According to DFT-PBE, CdPb3Sn2S6 (space group Pm) has a formation energy per atom of -0.49 eV/atom.

According to DFT-PBEsol, Mg5ZnCdSe7 (space group Imm2) has a formation energy per atom of -1.02 eV/atom.

According to DFT (LDA), HfN8Zr7 (space group C2/m) (remark: doubtful: it includes the strain energy of another functional's geometry) has a formation energy per atom of -2.40 eV/atom.

At the optB88-vdW level, PdS4Se2Ta2 (space group Cm) (remark: doubtful: it includes the strain energy of another functional's geometry) shows a formation energy per atom of -0.93 eV/atom.

At the DFT-PBEsol level, CGa2O (space group R3m) shows a formation energy per atom of -0.47 eV/atom.

According to DFT-PBEsol, Al4AsP4Sb3Tl4 (space group P3m1) has a formation energy per atom of 0.02 eV/atom.

At the DFT (LDA) level, AlCu2GaO4 (space group P-3m1) shows a formation energy per atom of -1.93 eV/atom.

According to SevenNet-0 (machine-learned potential), HfZrO4 (space group Pmmm) has a formation energy per atom of -3.45 eV/atom.

At the SCAN level, SeTe (space group P4/mmm) (remark: doubtful: it includes the strain energy of another functional's geometry) shows a formation energy per atom of 0.12 eV/atom.

At the DFT (LDA) level, AlGa2O6Sc (space group Cm) shows a formation energy per atom of -2.89 eV/atom.

At the PET-OMat-S+D3(BJ) (machine-learned potential) level, As2GaIn2Sb (space group Cm) shows a formation energy per atom of -0.13 eV/atom.

At the PBE+D3 level, Ga4AlP5 (space group I-4) (remark: doubtful: it includes the strain energy of another functional's geometry) shows a formation energy per atom of -0.48 eV/atom.